Computed values

crystal, symmetry, system, method, result
Ni6Ga4MgAl, I4/mmm, -, GGA-PBEsol, N(E) within ~0.4 eV of EF 0.512 states/eV per atom; polycrystalline shear modulus in the Voigt-Reuss-Hill approximation 54.16 GPa; Young's modulus (Voigt–Reuss–Hill average) 145.6 GPa; elastic stiffness coefficient c11 268.5 GPa; elastic stiffness coefficient c12 65.46 GPa; elastic stiffness coefficient c13 137.8 GPa
Y6C3SeS2, C2/m, -, vdW-DF3-opt1, N(E) within ~0.4 eV of EF 0.169 states/eV per atom; formation energy referenced to the R-3m phases of Y2CS and Y2CSe 5.235 meV per atom
NiAl2, Pnnm, fixed NiSi2 cell, LDA, N(E) within ~0.4 eV of EF 0.487 states/eV per atom; highest Gamma-point phonon wavenumber of the calculated cell 478.4 cm-1
V9TiRe2, Cmmm, -, HSE06, N(E) within ~0.4 eV of EF 0.971 states/eV per atom; formation energy referenced to the P4/mmm phases of V3Re and V3Ti 9.245 meV per atom
Mo3C2P, R32, -, GGA-PBEsol, N(E) within ~0.4 eV of EF 0.293 states/eV per atom; polycrystalline shear modulus in the Voigt-Reuss-Hill approximation 186.1 GPa; Young's modulus (Voigt–Reuss–Hill average) 464.2 GPa; highest Gamma-point phonon wavenumber of the calculated cell 541.2 cm-1; formation energy referenced to the P-6m2 phases of MoP and MoC 208.6 meV per atom; Hill-averaged Poisson ratio 0.247
MnCu, P4/mmm, fixed MnPd cell, r²SCAN, N(E) within ~0.4 eV of EF 0.496 states/eV per atom; highest Gamma-point phonon wavenumber of the calculated cell 194.8 cm-1; highest spin magnetic moment among all atomic sites 4.238 μ_B
TaN, P63/mmc, -, HSE06, N(E) within ~0.4 eV of EF 0.121 states/eV per atom
Ca2SnBi, P4/mmm, -, GGA-PBEsol, N(E) within ~0.4 eV of EF 0.447 states/eV per atom
SrIrZn2, Cm, -, GGA-PBEsol, N(E) within ~0.4 eV of EF 0.485 states/eV per atom
Sn2PbGeSe8, P2/m, -, HSE06, N(E) within ~0.4 eV of EF 0.401 states/eV per atom
W3Fe, R-3m, -, SOGGA, N(E) within ~0.4 eV of EF 0.667 states/eV per atom; highest spin magnetic moment among all atomic sites 1.871 μ_B
Cd2C, Fm-3m, -, HISS, N(E) within ~0.4 eV of EF 0.042 states/eV per atom; highest Gamma-point phonon wavenumber of the calculated cell 425.9 cm-1